{"formula": "Ba3AgBiO6", "sg": "R-3c", "xc": "r²SCAN", "Ag RMS displacement per axis at 298 K [Å]": 0.162, "Ba RMS displacement per axis at 298 K [Å]": 0.090, "Bi RMS displacement per axis at 298 K [Å]": 0.070, "O RMS displacement per axis at 298 K [Å]": 0.108}
{"formula": "cesium copper scandium telluride (CsCu2Sc3Te6)", "sg": "C2/m, monoclinic", "case": "holes", "xc": "HSE06+SOC", "thermoelectric power at 900 K and a carrier density of 1e+18 cm⁻³ [μV/K]": 108, "thermoelectric power at 900 K and a carrier density of 1e+19 cm⁻³ [μV/K]": 247, "thermoelectric power at 900 K and a carrier density of 1e+20 cm⁻³ [μV/K]": 144}
{"formula": "magnesium mercury selenide (MgHg2Se3)", "sg": "Imm2, orthorhombic", "case": "holes", "xc": "HSE06+SOC", "thermoelectric power at 300 K and a carrier density of 1e+18 cm⁻³ [μV/K]": 469, "thermoelectric power at 300 K and a carrier density of 1e+19 cm⁻³ [μV/K]": 281, "thermoelectric power at 300 K and a carrier density of 1e+20 cm⁻³ [μV/K]": 135, "thermoelectric power at 300 K and a carrier density of 1e+21 cm⁻³ [μV/K]": 49}
{"formula": "yttrium gallium telluride (YGaTe3)", "sg": "Ama2, orthorhombic", "case": "holes", "xc": "HSE06+SOC", "thermoelectric power at 300 K and a carrier density of 1e+18 cm⁻³ [μV/K]": 392, "thermoelectric power at 300 K and a carrier density of 1e+19 cm⁻³ [μV/K]": 207, "thermoelectric power at 300 K and a carrier density of 1e+20 cm⁻³ [μV/K]": 69, "thermoelectric power at 300 K and a carrier density of 1e+21 cm⁻³ [μV/K]": 23}
{"formula": "copper zinc manganese selenide (CuZn2MnSe4)", "sg": "I-42m, tetragonal", "case": "absolute temperature 300 K", "xc": "r²SCAN", "remark": "metallic, and in good metals electrons carry most of the heat; the lattice part leaves out scattering by electrons, so may be too high", "κph [W m-1 K-1]": 9.4, "kL (no isotope scattering) [W m-1 K-1]": 9.6, "lattice thermal conductivity at a grain size of 100 nm [W m-1 K-1]": 4.5, "lattice thermal diffusivity (D_lat) [mm²/s]": 5.3, "ρc_v [MJ/(m³ K)]": 1.75, "anharmonic phonon line width in % of frequency (heat-capacity-weighted average)": 1.5}
{"formula": "barium lanthanum selenide (BaLa2Se4)", "sg": "Cmcm, orthorhombic", "xc": "r²SCAN+rVV10", "average on-site IFC (Ba) [N/m]": 62, "average on-site IFC (La) [N/m]": 115, "average on-site IFC (Se) [N/m]": 75}
{"formula": "Ag2AuAlF6", "sg": "C2/m", "case": "electrons", "xc": "HSE06+SOC", "thermoelectric power at 600 K and a carrier density of 1e+18 cm⁻³ [μV/K]": -669, "thermoelectric power at 600 K and a carrier density of 1e+19 cm⁻³ [μV/K]": -471, "thermoelectric power at 600 K and a carrier density of 1e+20 cm⁻³ [μV/K]": -277, "thermoelectric power at 600 K and a carrier density of 1e+21 cm⁻³ [μV/K]": -108}
{"formula": "Bi1 O1 Sb1 Sr4", "sg": "I4mm, tetragonal", "xc": "r²SCAN+rVV10", "high-frequency edge of the phonon DOS [cm⁻¹]": 390, "highest zone-centre LO frequency [cm⁻¹]": 333, "average phonon frequency ⟨ω⟩ [cm⁻¹]": 128, "first-moment Debye temperature [K]": 246, "largest gap in the vibrational density of states (VDOS) [cm⁻¹]": 20, "energy of zero-point lattice vibrations [meV/atom]": 23.9}
{"formula": "strontium lanthanum oxide (Sr3La4O9)", "sg": "Cc, monoclinic", "case": "holes", "xc": "r²SCAN+SOC", "thermoelectric power at 900 K and a carrier density of 1e+18 cm⁻³ [μV/K]": 819, "thermoelectric power at 900 K and a carrier density of 1e+19 cm⁻³ [μV/K]": 621, "thermoelectric power at 900 K and a carrier density of 1e+20 cm⁻³ [μV/K]": 423, "thermoelectric power at 900 K and a carrier density of 1e+21 cm⁻³ [μV/K]": 228}
{"formula": "C4H7ClN2Na2O4S", "sg": "Imma, orthorhombic", "xc": "r²SCAN+rVV10", "heat capacity per unit mass at constant volume and 298 K [J/(g K)]": 1.04}
{"formula": "La2NTeF", "sg": "I-4m2", "xc": "r²SCAN", "remark": "signs depend on the cell's orientation", "electronic contribution to the electro-optic coefficient r51 [pm/V]": -2.32, "electronic contribution to the electro-optic coefficient r13 [pm/V]": -2.09}
{"formula": "silver zinc gallium telluride (AgZnGaTe3)", "sg": "Cm, monoclinic", "xc": "r²SCAN+SOC", "remark": "The undoped crystal's own electrons and holes change the coefficient by 10 μV/K or more up to 10¹⁸ per cm³ at 600 K and up to 10¹⁹ at 900 K, and the second set's often at heavier doping and lower temperature too. Those values, of which some even have their sign reversed, hang on the gap, and on giving electrons and holes the same relaxation time. r2SCAN usually makes a gap too narrow. HSE06 gives these bands a gap of 0.83 eV", "undoped Seebeck coefficient at 300 K in the density-of-states scattering model [μV/K]": -690, "undoped Seebeck coefficient at 600 K in the density-of-states scattering model [μV/K]": -340, "undoped Seebeck coefficient at 900 K in the density-of-states scattering model [μV/K]": -224}